* regular Hf-O bond near the a-HfO$_2$/a-InGa$_3$Zn$_2$O$_8$ interface, 1.6 Å into the amorphous HfO2 from interface 2, total charge 0, reaction: Hf-O + HF → Hf-F + H-O: HISS (remark: one path at one site in one model; a doubtful saddle; no saddle lies above both ends; more than one step, with one saddle converged; not checked against measurements) energy of the transition state relative to the neutral site alone and HF in the gas 0.85 eV
* regular Ga-O bond near the a-Al$_2$O$_3$/a-InGaZnO$_4$ interface, 2.3 Å into the amorphous InGaZnO4 from interface 1, total charge 0, reaction: among the atoms of Ga-O + HF, a step that breaks Ga-O and O-H and forms O-H: RPBE (remark: one path at one site in one model; a more direct path may be much lower; not checked against measurements) energy of the transition state relative to the neutral site alone and HF in the gas 0.94 eV
* regular Si-O bond near the a-HfO$_2$/a-SiO$_2$ interface, 1.3 Å into the amorphous SiO2 from interface 1, total charge 0, reaction: Si-O + HF → Si-F + H-O: r2SCAN+rVV10 (remark: one path at one site in one model; an end point may not be fully relaxed; more than one step, with one saddle converged; not checked against measurements) energy of the transition state relative to the neutral site alone and HF in the gas 1.04 eV
* a regular Si-Si bond near the interface of Si4O5N2 on Si(001), 0.1 Å into the amorphous Si4O5N2 from interface 2, total charge 0, reaction: Si-Si + HF → Si-F + H-Si: HISS (remark: one path at one site in one model; not checked against measurements) energy of the transition state relative to the neutral site alone and HF in the gas 1.98 eV, energy of the final state relative to the neutral site alone and HF in the gas 0.68 eV